First-principles data

We ran r2SCAN meta-GGA on monoclinic Sn6In5 (C2/m) and found that its cell volume per atom is 27.9 Å³ per atom.